Calculated properties

Formula, Symmetry, System, Theory, Remark, Result, measured
CoLi2O4Rh, #12, "biaxial ε_∥ = -1%, (100) plane", PET-OMat-S (machine-learned potential), -, atomic volume 8.8 Å³/atom, -
GaN, #194, using the AlN cell parameters, GGA-PBE, doubtful, ε_s 33.2, unstrained GaN (P63mc): static permittivity 9 (300 K)
O2Zr, #29, -, r2SCAN meta-GGA, -, hole conductivity effective mass (directional harmonic mean) 1.933 m_0, -
InAl3Sb2As2, C2, -, PET-OMAD-S+D3(BJ) (machine-learned potential), -, enthalpy of formation -0.15 eV atom⁻¹, -
B2BaO6Zr, #148, "under biaxial strain of -3% in the (0001) plane, other dimensions fixed", GGA-PBEsol, -, mean nearest-neighbor separation 1.562 Å; d_min(Zr–first shell) 2.052 Å; longest Zr–neighbour distance in the first coordination sphere 2.052 Å, -
O3Pb2, #14, -, mBJ, -, hole conductivity effective mass (directional harmonic mean) 2.021 m_0, -
FeIP, #31, "uniaxially strained by +2% along [010], zero transverse strain", MACE-MPA-0 (machine-learned potential), doubtful: it relaxed to a cell whose proportions differ from the given one's by over 8%, strain energy 2.196 meV/atom; applied uniaxial stress (σ > 0 for tension) 1.773 GPa, -
Sc2GaAlO6, P-6m2, -, DFT-LDA, -, enthalpy of formation -3.40 eV atom⁻¹, -
ScInN2, C2/m, -1.6% biaxial strain in the (001) plane, GGA-PBEsol, -, atomic volume 11.7 Å³/atom, -
CGe7, #156, -, GGA-PBE, without LO-TO splitting, highest Γ-point phonon frequency 582 1/cm, -
delafossite AgN2Ta, -, -, GGA-PBEsol, -, hole conductivity effective mass (directional harmonic mean) 0.323 m_0, -
γ-CuI, -, -, DFT-LDA, -, relative energy E_rel (reference: R3m structure) -0.42 meV/atom, -